Calculated properties

We ran r²SCAN+SOC on a (100)-oriented surface of orthorhombic Sc2Pt2Ga (Immm) (8.5 Å slab) (remark: doubtful: it includes the strain energy of another functional's geometry) and found that its E_surf is 1.6 J/m^2. When a (010)-oriented surface of monoclinic CaNi2In2 (C2/m) (8.0 Å slab) is calculated with r2SCAN meta-GGA, the E_surf is 1.1 J/m^2. When a (100)-oriented surface of tetragonal NiAgCu5 (I4mm) (6.6 Å slab) is calculated with EAM (force field), the E_surf is 1.6 J/m^2. When the (110) surface of SrCa5Mg4 (P4/mmm) (11.1 Å film) is calculated with HSE06 hybrid DFT (remark: doubtful: it includes the strain energy of another functional's geometry), the E_surf is 0.5 J/m^2.